{"formula": "Ba2SrZnS4", "sg": "P2/m", "xc": "r2SCAN", "mean distance from the Zn site to its 6 nearest neighbours [Å]": 2.856}